DFT results

Y migration in bulk fcc Ir by RPBE (remark: the same calculation in r2SCAN missed its lab check) → Y–V pair migration energy (Ir sites) 2.33 eV